First-principles data

formula; method; remark; result
one Sn atom on a free-standing pristine MoTe₂ monolayer with the trigonal prismatic 1H structure; rev-vdW-DF2 on r2SCAN+rVV10 geometries; "the same calculation in r2SCAN+rVV10 missed its lab check; the top is a crossing of two electronic states"; transition-state energy for penetration relative to the free atom 1.24 eV
unsupported defect-free hexagonal BL SiO₂ carrying a single chlorine atom; HSE06-D3(BJ) on r2SCAN+rVV10 geometries; "r2SCAN+rVV10 missed the one such barrier measured; partly strain, at r2SCAN+rVV10's lattice constant"; "transition-state energy for permeation relative to the free atom 0.63 eV; energy relative to ½ Cl2 (at the transition state for passing through) 1.95 eV"
1T-SnS₂ monolayer, free-standing, with adjacent upper-face and lower-face S vacancies at minimum separation and one Hf atom; HSE06+rVV10 on r2SCAN+rVV10 geometries; the same calculation in r2SCAN+rVV10 missed its lab check; "transition-state energy for penetration relative to the free atom -5.96 eV; energy relative to an adatom on the pristine sheet at the transition state for passing through 0.39 eV"
W adatom on freestanding h-BN monolayer with one B vacancy and 3 O substituents on its rim; RPBE on r2SCAN+rVV10 geometries; "the same calculation in r2SCAN+rVV10 missed its lab check; the top is a crossing of two electronic states"; "transition-state energy for penetration relative to the free atom 2.34 eV; energy relative to an adatom on the pristine sheet at the transition state for passing through 2.23 eV"